{"compound": "alpha-quartz SiO2", "space_group": "P3221", "system": "Cu on Si's site, charge +1, spin 2, about C2 symmetry, nucleus: O with 1 Si at 1.65 Å and 1 Cu at 1.74 Å, 1.74 Å from the atom with the most spin, mean of 2 alike", "method": "HSE06", "remark": "a lower, rearranged state exists", "principal ¹⁷O hyperfine value (smallest in size) [MHz]": 5.95, "principal ¹⁷O hyperfine value (middle in size) [MHz]": -9.28, "principal ¹⁷O hyperfine value (largest in size) [MHz]": -40.0, "core-polarization part of the isotropic ¹⁷O hyperfine coupling [MHz]": 16.7}
{"compound": "monoclinic HfO2", "space_group": "P21/c, #14", "system": "complex of a F substitutional on O and a C substitutional on O, charge +2, spin 1/2, on the O site with 3 Hf at a mean 2.08 Å and the O site with 3 Hf at a mean 2.08 Å, about C1 symmetry, nucleus: O with 4 Hf at 2.09 to 2.23 Å, 2.68 Å from the atom with the most spin", "method": "HSE06", "principal ¹⁷O hyperfine value (smallest in size) [MHz]": -3.57, "principal ¹⁷O hyperfine value (middle in size) [MHz]": -3.69, "principal ¹⁷O hyperfine value (largest in size) [MHz]": -9.92, "core-polarization part of the isotropic ¹⁷O hyperfine coupling [MHz]": 1.39}